Calculated properties

Crystal & Symmetry & Theory & Bulk modulus B0 [GPa] \\
\hline
Se5S3 & No. 1 & r2SCAN+D3(BJ) & 14 \\